At the rev-vdW-DF2 level, gaseous Fe(C6H6O)(CO)3 (C6H6O has SMILES C=c1ccoc1=C) (from the P2/c crystal, 4 f.u. per primitive cell) shows a dipole moment of 3.38 D, a lowest harmonic wavenumber of 48 cm-1 and a mean Fe-C bond length of 1.960 Å.

At the ωB97X-D3(BJ) level, gaseous Mo(HCOO)Cp2Cl shows a dipole moment of 5.26 D.

According to ωB97X-D3(BJ), gaseous CH3B(CH3)SiHClCH3 has a dipole moment of 2.50 D.

At the ωB97M-V without VV10//ωB97X-D3(BJ) level, gaseous Fe(C6H6)(C4H6) (name: (benzene)(butadiene)iron) shows a dipole moment of 2.39 D.

At the ωB97X-D3(BJ) level, gaseous Rh(C2H4)(acac)(NH2)2 (acac: acetylacetonate) shows a dipole moment of 2.22 D.

According to ωB97X-D3(BJ), gaseous MoH(OH)Br4 (remark: a species has a lower, rearranged form) has a dipole moment of 0.10 D.

According to ωB97X-D3(BJ), gaseous Sn(CH3O)2(CH3)2 has a dipole moment of 1.58 D.

According to ωB97X-D3(BJ), gaseous Sc(C2H5)3 has a dipole moment of 0.93 D.

According to rev-vdW-DF2, gaseous W(C9H14Si)2 (C9H14Si has SMILES C[Si](C)(C)c1ccccc1) (from the crystal with space group P212121, 4 formula units per primitive cell, hypothetical packing copied from the Cr analogue) has a dipole moment of 0.20 D and a mean W-C bond length of 2.283 Å.

According to ωB97X-D3(BJ), gaseous PH3 has a dipole moment of 0.72 D.

According to rev-vdW-DF2, gaseous Hf(C15H39N4Si3)(Me) (C15H39N4Si3 has SMILES C[Si](C)(C)[N-]CCN(CC[N-][Si](C)(C)C)CC[N-][Si](C)(C)C) (from the crystal with space group Pbca, 8 formula units per primitive cell, hypothetical packing copied from the Zr analogue) has a dipole moment of 3.33 D, a mean Hf-N bond length of 2.198 Å and a mean Hf-C bond length of 2.260 Å.

According to ωB97X-D3(BJ), gaseous Ta(PH2)(CO)4 has a dipole moment of 1.21 D.

At the ωB97X-D3(BJ) level, gaseous WO(SiCl3)F3 shows a dipole moment of 0.05 D.

According to ωB97X-D3(BJ), gaseous SiBr2Cl2 has a dipole moment of 0.11 D.

At the ωB97X-D3(BJ) level, gaseous Ta(NH2)3I2 shows a dipole moment of 1.51 D.

According to rev-vdW-DF2, gaseous C6H14S2Te (SMILES CC(C)S[Te]SC(C)C) (from the P1̄ crystal, 2 f.u. per primitive cell) has a dipole moment of 0.40 D, a lowest harmonic wavenumber of 34 cm-1 and a mean Te-S bond length of 2.401 Å.

According to ωB97X-D3(BJ), gaseous Nb(N(CH3)2)4(OOH) has a dipole moment of 2.49 D.

According to rev-vdW-DF2, gaseous Fe(C10H14O2)(CO)3 (C10H14O2 has SMILES CC(=O)OC1=CC(C)(C)CC=C1) (from the crystal with space group P-1, 2 formula units per primitive cell) has a dipole moment of 4.36 D, a lowest harmonic wavenumber of 34 cm-1 and a mean Fe-C bond length of 1.948 Å.

According to ωB97M-V without VV10//ωB97X-D3(BJ), gaseous NbCl5(NCMe) (name: (acetonitrile)pentachloroniobium) has a dipole moment of 7.39 D.

At the ωB97X-D3(BJ) level, gaseous SiH2FN(CH3)2 shows a dipole moment of 2.10 D.

At the ωB97M-V without VV10//ωB97X-D3(BJ) level, gaseous MnCp(CO)2(NCMe) (name: (acetonitrile)dicarbonyl(cyclopentadienyl)manganese) shows a dipole moment of 6.15 D.

At the ωB97X-D3(BJ) level, gaseous Ta(CH3O)4(HCOO) shows a dipole moment of 0.78 D.

According to rev-vdW-DF2, gaseous FeC18F6H25O5, the monomer of Fe2(ptac)4(OEt)2 (from the P1̄ structure with 1 formula unit per primitive unit cell) has a dipole moment of 1.20 D.

According to rev-vdW-DF2, gaseous Co(C6H12N3OS)3 (C6H12N3OS has SMILES CN(C)C(=O)N=C([S-])N(C)C) (from the P21/c crystal, 4 f.u. per primitive cell) has a dipole moment of 2.23 D, a mean Co-O bond length of 1.936 Å and a mean Co-S bond length of 2.191 Å.